formula, space group, case, method, remark, work function Φ [eV], measured
CoSi2, Fm-3m, (110) surface, rev-vdW-DF2, not checked against measurements, 5.11, CoSi2 (Fm-3m): work function 4.62 eV (polycrystal)
pseudomorphic silver film two atomic layers thick on (110)-oriented molybdenum, -, -, GGA-PBEsol, the added element's arrangement is assumed, 4.57, -
RuAl, Pm-3m, "(301)-oriented surface, unreconstructed, vicinal to Al-ended (100), second lowest-energy edge termination in PBEsol at midway chemical potentials, whose least coordinated atom is Al with 8 neighbours, with 0.5 fewer Al atoms per period than the crystal and its terraces would have", LDA on rescaled PBEsol geometries, not checked against measurements, 4.20, -
Ni2Si, Pnma, "(001)-oriented surface, outer planes as cut: Si/Ni/Ni/Si at depths of 0.0/0.4/1.2/1.6 Å, axes: 5.0 × 3.7 × 7.0 Å", optB88-vdW//rev-vdW-DF2, not checked against measurements, 5.07, Ni2Si (Pnma): work function 4.9 eV